DFT results

Within r2SCAN meta-GGA, the titanium gold silicide Ti4AuSi4 (C2/m, monoclinic) is found to have a DOS at E_F with SOC of 0.48 per eV per atom. Within r2SCAN meta-GGA, Zr2IrSi (Amm2) is found to have a DOS at E_F with SOC of 0.67 per eV per atom and an atomisation energy per atom including spin-orbit effects of 6.51 eV atom⁻¹. the gold antimonide Au8Sb (I4/mmm, tetragonal) was studied in r2SCAN meta-GGA, where its DOS at E_F with SOC equals 0.30 per eV per atom. CaLaAuSe3 (P21/m) was studied in r2SCAN+rVV10, where its DOS at E_F with SOC equals 0.005 per eV per atom. Within r2SCAN meta-GGA, intermetallic Hf3RuZn2 (P4/mmm, tetragonal) is found to have a DOS at E_F with SOC of 0.20 per eV per atom and an atomisation energy per atom including spin-orbit effects of 4.95 eV atom⁻¹. ZnInSnSe4 (Imma) was studied in r2SCAN+rVV10, where its DOS at E_F with SOC equals 0.28 per eV per atom. Within r2SCAN+rVV10, the lanthanum palladium antimonide La4Pd3Sb8 (P-4m2, tetragonal) is found to have a DOS at E_F with SOC of 0.64 per eV per atom. Sr8AuGa2 (Cm) was studied in r2SCAN meta-GGA, where its DOS at E_F with SOC equals 0.65 per eV per atom.